Simulation summary

| Formula | Space group | Functional | Remark | ΔH_mix relative to Cs3H2F (I4/mmm) and Na3H2F (I4/mmm) [meV atom⁻¹] |
|---|---|---|---|---|
| Na5CsH4F2 | #65 | DFT (PBEsol) | doubtful: the cell and its end members may not have kept one structure | 110.8 |